DFT results

## Ta2WSiC4 (P3m1), +1.5% biaxial strain in the (0001) plane
DFT-PBEsol results
average volume per atom: 12.9 Å3/atom

## orthorhombic AlMo5 (Cmmm)
DFT (r2SCAN) results
average volume per atom: 15.5 Å3/atom

## hexagonal TiSiC2 (P6_3mc), fixed HfSiC2 cell
DFT (LDA) results
calculated energy gap: 1.13 eV

## RuIrNi3Al5 (Cm)
SevenNet-0 (machine-learned potential) results
remark: without LO-TO splitting
highest optical phonon frequency at Γ: 338 cm^-1

## orthorhombic Mg2GaSbN4 (Pmn2_1)
BEEF-vdW results
electron band mass: 0.17 m₀

## triclinic C6H16B2Cl4N2 (P-1), biaxially strained by +3% in the (001) plane
DFT (LDA) results
calculated energy gap: 5.86 eV

## tetragonal InSe (I4/mmm), biaxially strained by -3% in the (110) plane
DFT-PBEsol results
DOS near EF (about ±0.2 eV): 0.139 states/eV per atom
strain energy: 22.70 meV atom⁻¹
average of the two in-plane principal stresses (tension taken as positive): -5.424 GPa

## Nb5MoPt4 (P4/mmm)
DFT (LDA) results
DOS near EF (about ±0.2 eV): 1.029 states/eV per atom

## rhombohedral B2AsSb (R3m)
DFT (LDA) results
average volume per atom: 15.4 Å3/atom

## trigonal Li2CdSTe (P3m1), biaxially strained by +3% in the (0001) plane
DFT (LDA) results
mh* (harmonic average over directions): 0.411 m₀

## Ga3AlBSb5 (R3m)
MS2 results
DOS near EF (about ±0.2 eV): 0.031 states/eV per atom

## orthorhombic PbZn4S3Se2 (Imm2)
PET-OMat-S (machine-learned potential) results
average volume per atom: 24.1 Å3/atom

## rhombohedral CoPd2PtTe6 (R-3), under 1 GPa pressure
PBEsol+DMFT results
maximum dynamically screened moment of a d shell in the paramagnetic state: 0.177 μ_B
largest instantaneous d-shell magnetic moment: 1.363 μ_B
quasiparticle mass enhancement factor m*/mb: 1.117

## InSbTe2 (C2/m), at 2 GPa
DFT (r2SCAN) results
distance from Te to its farthest first-shell neighbor: 3.427 Å
ΔV/V0: -6.907 %

## BaSr2Ti3O9 (P4/mmm), +1% biaxial strain in the (100) plane
PET-OMAD-S (machine-learned potential) results
average volume per atom: 12.2 Å3/atom

## monoclinic PbPdSe2O6 (C2/c)
WC results
remark: doubtful: it includes the strain energy of another functional's geometry
formation energy: -0.85 eV atom⁻¹

## orthorhombic LiSb3O4Br2 (Amm2), fixed LiSb3O4Cl2 cell
SevenNet-l3i5+D3(BJ) (machine-learned potential) results
G_VRH: 30.65 GPa
Hill Young's modulus EH: 81.07 GPa
Hill-averaged Poisson ratio: 0.323
polycrystalline longitudinal sound velocity: 4.368 km/s
polycrystalline shear wave velocity: 2.236 km/s
elastic Debye temperature θD: 295.0 K

## tetragonal Li2LaYS4 (I-4m2)
DFT (r2SCAN) results
remark: doubtful
electron band mass: 0.43 m₀

## monoclinic FeCSi (C2/m), AFM stacking of FM (010) layers
DFT-PBEsol results
average volume per atom: 9.4 Å3/atom

## beta-TaNO, under 20 GPa pressure
DFT-PBEsol results
electron band mass: 0.65 m₀

## tetragonal ZrPt6Ag (P4/mmm), biaxially strained by -1.2% in the (001) plane
PET-OMat-S (machine-learned potential) results
strain energy: 3.088 meV atom⁻¹
average of the two in-plane principal stresses (tension taken as positive): -2.548 GPa

## orthorhombic WCoPt6 (Fmmm), fixed WCoNi6 cell
HISS results
DOS near EF (about ±0.2 eV): 0.415 states/eV per atom

## monoclinic Rb4TeSSe4 (Cm), biaxially strained by +1.6% in the (100) plane
DD-RSH-CAM results
calculated energy gap: 2.33 eV

## Hg3Zn2S5 (R3m), on the lattice of Hg3Zn2Se5
hybrid DFT (HSE06) results
calculated direct gap Eg,dir: 0.714 eV